* CV2 (space group P-3m1), +3% uniaxial strain along [0001], other dimensions held: r2SCAN mean nearest-neighbor separation 2.028 Å, shortest V–neighbor distance in the first coordination shell 2.028 Å, maximum distance from V to its first-shell neighbors 2.028 Å
* MgLu$_2$SnO$_6$ (space group R$\bar{3}$), cell parameters taken from MgLa$_2$SnO$_6$: r2SCAN mean nearest-neighbor separation 2.111 Å, average distance from the Lu site to its 3 nearest neighbors 2.201 Å
* Ir$_2$AlGa (space group Fm$\bar{3}$m), cell parameters taken from Ir$_2$ZnGa: r2SCAN mean nearest-neighbor separation 2.605 Å, average distance from the Al site to its 8 nearest neighbors 2.605 Å
* Mn$_2$CoAl (space group F$\bar{4}$3m), +1% [001] uniaxial strain, lateral dimensions fixed: r2SCAN mean nearest-neighbor separation 2.566 Å, shortest Al–neighbor distance in the first coordination shell 2.566 Å, maximum distance from Al to its first-shell neighbors 2.566 Å
* Lu$_3$InN (space group Pm$\bar{3}$m), cell parameters taken from Sc$_3$InN: r2SCAN mean nearest-neighbor separation 2.412 Å, average distance from the Lu site to its 2 nearest neighbors 2.227 Å
* ScNbSn (space group P4/nmm), cell parameters taken from ScNbGe: r2SCAN mean nearest-neighbor separation 2.792 Å, average distance from the Sn site to its 9 nearest neighbors 2.827 Å
* Zr3S4Te2 (space group P3m1), -3% biaxial strain in the (0001) plane, other dimensions held: r²SCAN+D3(BJ) mean nearest-neighbor separation 2.614 Å, shortest Te–neighbor distance in the first coordination shell 2.884 Å, maximum distance from Te to its first-shell neighbors 2.887 Å
* Pd$_2$PtSn (space group P4/mmm), (001) in-plane biaxial strain of -4.5%, no out-of-plane cell relaxation: r2SCAN mean nearest-neighbor separation 2.695 Å, shortest Pd–neighbor distance in the first coordination shell 2.695 Å, maximum distance from Pd to its first-shell neighbors 2.778 Å
* WMo$_2$S$_4$Te$_2$ (space group Cm), +2% [010] uniaxial strain, lateral dimensions fixed: rVV10 mean nearest-neighbor separation 2.502 Å, shortest S–neighbor distance in the first coordination shell 2.415 Å, maximum distance from S to its first-shell neighbors 2.471 Å
* Ba$_2$LuAgO$_4$ (space group P4/mmm), cell parameters taken from Ba$_2$ScAgO$_4$: HSE06 mean nearest-neighbor separation 2.209 Å, average distance from the Lu site to its 6 nearest neighbors 2.121 Å
* InB$_3$Sb$_2$As$_2$ (space group Amm2), (001) in-plane biaxial strain of -4.5%, no out-of-plane cell relaxation: r2SCAN mean nearest-neighbor separation 2.180 Å, shortest In–neighbor distance in the first coordination shell 2.430 Å, maximum distance from In to its first-shell neighbors 2.607 Å
* NbTi2 (space group Fd-3m), on the lattice of NbV2: r2SCAN mean nearest-neighbor separation 2.664 Å, average distance from the Ti site to its 6 nearest neighbors 2.520 Å
* Cd$_3$PbTe$_4$ (space group Pmm2), cell parameters taken from Cd$_3$HgTe$_4$: HSE06 mean nearest-neighbor separation 2.808 Å, average distance from the Pb site to its 4 nearest neighbors 3.054 Å
* Cu$_2$GeS$_3$ (space group Imm2), +2.4% [001] uniaxial strain, lateral dimensions fixed: r2SCAN mean nearest-neighbor separation 2.263 Å, shortest Cu–neighbor distance in the first coordination shell 2.294 Å, maximum distance from Cu to its first-shell neighbors 2.326 Å
* α-Ge$_3$N$_4$, (11$\bar{2}$0) in-plane biaxial strain of +3.6%, no out-of-plane cell relaxation: r2SCAN mean nearest-neighbor separation 1.868 Å, shortest N–neighbor distance in the first coordination shell 1.859 Å, maximum distance from N to its first-shell neighbors 1.897 Å
* Ba$_3$Bi$_2$Se$_6$ (space group R$\bar{3}$m), cell parameters taken from Sr$_3$Bi$_2$Se$_6$: r²SCAN+rVV10 mean nearest-neighbor separation 3.037 Å, average distance from the Ba site to its 6 nearest neighbors 3.163 Å
* MgAg2SiTe4 (space group I-42m), -3% biaxial strain in the (100) plane, other dimensions held: HSE06 mean nearest-neighbor separation 2.589 Å, shortest Ag–neighbor distance in the first coordination shell 2.720 Å, maximum distance from Ag to its first-shell neighbors 2.728 Å
* ScGaAl$_2$N$_4$ (space group P3m1), -1.5% [0001] uniaxial strain, lateral dimensions fixed: r2SCAN mean nearest-neighbor separation 1.919 Å, shortest Sc–neighbor distance in the first coordination shell 2.002 Å, maximum distance from Sc to its first-shell neighbors 2.140 Å
* KRbTl$_2$O$_2$ (space group Cm), (010) in-plane biaxial strain of -2.4%, no out-of-plane cell relaxation: r2SCAN mean nearest-neighbor separation 2.454 Å, shortest Rb–neighbor distance in the first coordination shell 2.772 Å, maximum distance from Rb to its first-shell neighbors 2.779 Å
* L12 NbIr$_3$, +3% [110] uniaxial strain, lateral dimensions fixed: r2SCAN mean nearest-neighbor separation 2.757 Å, shortest Ir–neighbor distance in the first coordination shell 2.757 Å, maximum distance from Ir to its first-shell neighbors 2.840 Å
* KY$_2$NbO$_6$ (space group C2/m), cell parameters taken from KLa$_2$NbO$_6$: HSE06 mean nearest-neighbor separation 2.102 Å, average distance from the Y site to the atoms in its nearest-neighbour shell 2.467 Å
* HfN (space group P6$_3$/mmc): r2SCAN (remark: doubtful: two programs disagree under PBEsol) mean nearest-neighbor separation 2.259 Å, c lattice constant 5.415 Å
* TeSe$_2$ (space group R$\bar{3}$m), +1.5% [1$\bar{1}$00] uniaxial strain, lateral dimensions fixed: HSE06+D3 mean nearest-neighbor separation 2.794 Å, shortest Te–neighbor distance in the first coordination shell 2.794 Å, maximum distance from Te to its first-shell neighbors 2.800 Å
* Zr$_2$Ir (space group I4/mcm), strained +4.5% in shear between [100] and [001]: r2SCAN mean nearest-neighbor separation 2.760 Å, shortest Zr–neighbor distance in the first coordination shell 2.760 Å, maximum distance from Zr to its first-shell neighbors 3.766 Å
* CaAg$_2$GaGe (space group I4mm), cell parameters taken from SrAg$_2$GaGe: PBEsol mean nearest-neighbor separation 2.714 Å, average distance from the Ca site to its 16 nearest neighbors 3.418 Å
* MgZrRu$_4$ (space group F$\bar{4}$3m), (001) in-plane biaxial strain of +3%, no out-of-plane cell relaxation: r2SCAN mean nearest-neighbor separation 2.742 Å, shortest Mg–neighbor distance in the first coordination shell 3.023 Å, maximum distance from Mg to its first-shell neighbors 3.209 Å
* Mg$_2$ZnCdSe$_4$ (space group Cm), (010) in-plane biaxial strain of +3%, no out-of-plane cell relaxation: r2SCAN mean nearest-neighbor separation 2.574 Å, shortest Se–neighbor distance in the first coordination shell 2.513 Å, maximum distance from Se to its first-shell neighbors 2.714 Å
* TlNbOBr$_4$ (space group C2), strained +5.4% in shear between [010] and [100]: r²SCAN+rVV10 mean nearest-neighbor separation 2.437 Å, shortest Nb–neighbor distance in the first coordination shell 1.766 Å, maximum distance from Nb to its first-shell neighbors 1.766 Å
* Ti$_3$TaNi$_2$ (space group Fmm2), cell parameters taken from Zr$_3$TaNi$_2$: r2SCAN mean nearest-neighbor separation 2.662 Å, average distance from the Ti site to its 15 nearest neighbors 3.104 Å
* wurtzite CdS (space group P63mc), +1.5% uniaxial strain along [1-100], other dimensions held: r2SCAN mean nearest-neighbor separation 2.559 Å, shortest Cd–neighbor distance in the first coordination shell 2.559 Å, maximum distance from Cd to its first-shell neighbors 2.564 Å
* ZnP2 (space group P63/mmc), on the lattice of HgP2: PBEsol mean nearest-neighbor separation 2.589 Å, average distance from the Zn site to its 12 nearest neighbors 3.296 Å
* Zr$_2$W$_2$C$_3$ (space group Imm2), cell parameters taken from Ti$_2$W$_2$C$_3$: r2SCAN mean nearest-neighbor separation 2.098 Å, average distance from the Zr site to the atoms in its nearest-neighbour shell 2.162 Å